First-principles data

Formula & Space group & Method & B$_{0}$ [GPa] \\
\hline
ordered BaZr$_{0.5}$Ti$_{0.5}$S$_{3}$ & Fm-3m & PBEsol & 80 \\
CaMgS$_{2}$ & R-3m & PET-OMAD-S (machine-learned potential) & 68 \\
ScAlN2 & P-3m1 & PBEsol & 231 \\
HfV$_{3}$Ga$_{2}$N$_{2}$ & P3m1 & SevenNet-0 (machine-learned potential) & 152 \\
SnPtGe & F-43m & PBEsol & 118 \\
In$_{2}$Al$_{2}$As$_{3}$Bi & R3m & PET-MAD-S 1.6 (machine-learned potential) & 56 \\
Hf4PdHg & P4/mmm & BLYP & 108 \\
ordered Hf$_{2}$Nb$_{2}$Al$_{0.5}$In$_{0.5}$ & Cmmm & PET-OMat-S (machine-learned potential) & 121 \\